First-principles data

bare TiN(100), hexamethyldisilazane adsorbed, 1.16 nm² cell by r2SCAN+rVV10 (remark: not checked against measurements) -> molecular adsorption energy (negative if bound) -1.00 eV
a-MoO3 surface (4.1 OH nm⁻²) representing the native oxide of molybdenum, (cyclopentadienyl)trimethoxohafnium adsorbed, 1.46 nm² of surface per supercell by HSE06-D3(BJ)//r2SCAN+rVV10 (remark: not checked against measurements; includes a rearrangement of the surface; one patch of a glass that a learned potential made) -> molecular adsorption energy (negative if bound) -1.59 eV
OH-terminated amorphous Al2O3 (7.2 OH nm⁻²), MoCl5 adsorbed on a full inhibitor layer of methanethiol (bound by MeSH + OH* → CH3S* + H2O; 4.5 per nm²), 1.11 nm² of surface per supercell by r2SCAN+rVV10 (remark: not checked against measurements; one patch of a glass that a learned potential made; the slab has a lower form) -> molecular adsorption energy (negative if bound) -1.53 eV
bare tungsten(110), bis(tert-butylimido)bis(dimethylamido)molybdenum adsorbed on a full inhibitor layer of aniline (bound by aniline → C6H6N* + ½ H2; 2.0 per nm²), less one molecule per cell,, 1.48 nm² of surface per supercell by r2SCAN+rVV10 (remark: not checked against measurements) -> molecular adsorption energy (negative if bound) -2.56 eV
OH-terminated amorphous SiO2 (4.1 OH nm⁻²), tris(dimethylamino)(methyl)silane adsorbed, 1.45 nm² of surface per supercell by r2SCAN+rVV10 (remark: not checked against measurements; one patch of a glass that a learned potential made; the slab has a lower form) -> molecular adsorption energy (negative if bound) -1.27 eV
OH-terminated amorphous TiO2 (4.1 OH nm⁻²), tetrakis(dimethylamido)hafnium adsorbed on a full inhibitor layer of acetylacetone (enol) (bound by Hacac + OH* → C5H7O2* + H2O; 2.0 per nm²), less one molecule per cell,, 1.46 nm² of surface per supercell by HSE06-D3(BJ)//r2SCAN+rVV10 (remark: not checked against measurements; one patch of a glass that a learned potential made) -> molecular adsorption energy (negative if bound) -1.86 eV
bare copper(111), RuO4 adsorbed on a full inhibitor layer of aniline (bound by aniline → C6H6N* + ½ H2; 5.4 per nm²), less one molecule per cell,, 1.48 nm² of surface per supercell by r2SCAN+rVV10 (remark: not checked against measurements; it binds more strongly between the inhibitors; the adsorbed precursor is ionized, so this holds only at about one per cell) -> molecular adsorption energy (negative if bound) -0.69 eV
amorphous WO3 with 4.1 OH per nm² (a model of tungsten's native oxide), butanal adsorbed, 1.46 nm² cell by r2SCAN+rVV10 (remark: not checked against measurements; one patch of a glass that a learned potential made) -> molecular adsorption energy (negative if bound) -1.08 eV